Cl6 Ru1 Zr1 in P31m by r²SCAN+rVV10 → conduction-band effective mass 2.09 m_e
Sr2AgP in R-3m by rMS-RPBEl → conduction-band effective mass 0.28 m_e
NaTlCdS2 in C2/m by optB88-vdW → conduction-band effective mass 0.24 m_e
C4 Si3 Ti1 in Amm2 by DFT (PBEsol) (remark: doubtful) → conduction-band effective mass 0.54 m_e
Sn3GeS8 in P1 by DFT (PBEsol) → conduction-band effective mass 0.31 m_e
Cd3 Mg2 Te6 Zn1 in C222 by GLLB-SC → conduction-band effective mass 0.14 m_e
ordered AlAs0.25P0.75 in Amm2 by HLE17 → conduction-band effective mass 0.37 m_e
Nb1 O5 V1 in P4/nmm by r2SCAN meta-GGA (remark: doubtful) → conduction-band effective mass 1.55 m_e
In1 K2 O4 Tl1 in P2/m by r²SCAN+D3(BJ)-ATM → conduction-band effective mass 0.33 m_e
S2 Se1 Sn7 Te4 in R3m by r2SCAN meta-GGA (remark: doubtful: the gap is so narrow that the bands may be inverted) → conduction-band effective mass 0.17 m_e
ordered KLu2Ta0.5Nb0.5O6 in Cm by r2SCAN meta-GGA (remark: doubtful) → conduction-band effective mass 3.00 m_e
ordered WS0.5Te0.5Se in Cm by r2SCAN meta-GGA → conduction-band effective mass 0.60 m_e
B2 O4 S1 Sc2 Se1 in Cm by AK13 → conduction-band effective mass 3.19 m_e
SrRhO6I in P312 by DFT (PBEsol) → conduction-band effective mass 1.13 m_e
Au2 Ba1 Se2 Si1 Te2 in C2 by TASK → conduction-band effective mass 0.51 m_e
Pb4CdSTe4 in R3m by DFT-LDA (remark: doubtful) → conduction-band effective mass 0.12 m_e